Calculated properties

crystal; space group; system; functional; DOS near EF (about ±0.2 eV) [states/eV per atom]
eta-TiNi3; P63/mmc; (0001) surface, 18.5 Å film; LDA (VWN); 0.401
La3Te2S; P-3m1; (10-10) facet, 11.2 Å film; r2SCAN+SOC; 0.801
TiPd2Sn; I4/mmm; (100) surface, 6.4 Å film; hybrid DFT (HSE06); 0.638
VMo; Pm-3m; (110) facet, 6.4 Å film; vdW-DF3-opt2; 1.294